HSE06 gives S substituting for C paired with N substituting for C in 4H-SiC (4H polytype, charge 0, spin 1/2, on the hexagonal site of C and the quasi-cubic site of C, about Cs symmetry, nucleus: C with 4 Si at 1.88 to 1.89 Å, 3.56 Å from the atom with the most spin, mean of 2 alike) (remark: probably depends on the cell's size) an isotropic ¹³C hyperfine coupling a of 27.2 MHz, an axial ¹³C hyperfine coupling b (A∥ = a + 2b) of 0.27 MHz, a net spin on the atom (in its Voronoi cell) of 0.005 electrons and a net s spin on the atom (in its PAW sphere) of 0.004 electrons. DD-PBE0 on HSE06 geometries gives a substitutional Sn dopant paired with a substitutional Mg dopant in diamond (C) (charge +1, spin 1/2, about Cs symmetry, nucleus: C with 3 C at 1.50 to 1.52 Å and 1 Sn at 1.99 Å, with the most spin, mean of 2 alike) an isotropic ¹³C hyperfine coupling a of 29.4 MHz, an axial ¹³C hyperfine coupling b (A∥ = a + 2b) of 20.6 MHz and a net spin on the atom (in its Voronoi cell) of 0.167 electrons.